DFT results

formula & space group & system & expt. & method & remark & EA [eV] \\
\hline
tetragonal bismuth oxide iodide & - & freestanding sheet, 1-layer slab & - & revPBE+D3(BJ) & - & 4.8 \\
Ga4TeSeS2 & - & sheet & - & vdW-DF-C09 & doubtful & 4.0 \\
monoclinic zirconium dioxide & P21/c, No. 14 & (001) face, 7.8 Å thick & ZrO2 (phase not stated): electron affinity 2.4 eV & DFT (PBEsol) & - & 3.3 \\
P-gold monobromide & - & freestanding sheet, 2-layer-thick film & - & SCAN & - & 3.6 \\
Sc5InN6 & C2/m & (100) surface, 9.6 Å film & - & HSE03 & - & 2.4 \\
Al1 In2 P3 & Imm2, No. 44 & (010) face, 18.2 Å thick & - & PW91 & - & 4.1 \\
Al1 In1 O3 & Cc, No. 9 & (010) face, 6.1 Å thick & - & DFT (PBE) & - & 4.4 \\
tetragonal SrHfO3 & I4/mcm & (100) surface, 5.7 Å film & - & DFT (PBEsol) & - & 1.8 \\
ordered Cd0.5Zn0.5Te & Pmn21, No. 31 & (100) face, 6.8 Å thick & - & BLYP+D3(BJ) & - & 3.0 \\
WTiO4 & P2/c & (001) surface, 4.9 Å film & - & DFT (PBE) & - & 4.4 \\
ZnSe & - & (110) film, about 8 Å thick, with Te for the outermost Se & - & RPBE & - & 3.0 \\
ordered In0.5Ga0.5S & R3m, No. 160 & freestanding sheet, 2-layer-thick film & - & PBE+D3(BJ) & doubtful & 4.9 \\
Hg1 Pb3 Se1 Te3 & Amm2, No. 38 & (010) face, 6.1 Å thick & - & DFT (PBEsol) & - & 3.9 \\
wurtzite InP & P63mc & (10-10) surface, 3.6 Å film & InP (F-43m): electron affinity 4.4 eV (300 K) & revPBE+D3(BJ) & - & 3.3 \\
molybdite (molybdenum(VI) oxide) & - & freestanding sheet, 2-layer-thick film & MoO3 (Pnma): electron affinity 6.4 eV & rev-vdW-DF2 & - & 7.0 \\
wurtzite AlAs & P63mc & (10-10) surface, 14.0 Å film & AlAs (zincblende, F-43m): electron affinity 3.5 eV (298 K) & PBE+D3(BJ)+SOC & - & 3.8 \\
Al1 N4 Sc1 Y2 & R3m, No. 160 & (11-20) face, 8.2 Å thick & - & DFT (PBE) & - & 2.4 \\
ordered Mg0.5Cd0.5S & P3m1, No. 156 & (11-20) face, 6.1 Å thick & - & PBE+D3 & - & 3.6 \\
ordered GaSe0.5S0.5 & P3m1, No. 156 & freestanding sheet, 3-layer-thick film & - & PBE+D3 & doubtful & 4.3 \\
Pb4 Sn1 Te5 & R-3m, No. 166 & (11-20) face, 9.1 Å thick & - & hybrid DFT (HSE06) & - & 3.7 \\
Al1 Ga2 Sb3 & C2221, No. 20 & (110) face, 5.8 Å thick & - & r2SCAN+D3(BJ)-ATM & - & 4.1 \\
Hf1 Pt2 Se5 Te1 & Cm, No. 8 & (010) face, 3.8 Å thick & - & DFT (r2SCAN) & - & 5.0 \\
ZnS (zinc sulphide) & - & (10-10)-oriented slab, about 13 Å thick, with tellurium in place of the outermost sulfur & - & DFT (PBEsol) & - & 3.8 \\
galena (lead(II) sulfide) & - & (001) face, 12.0 Å thick & PbS (Fm-3m): electron affinity 4.6 eV (300 K) & DFT (r2SCAN) & - & 2.9 \\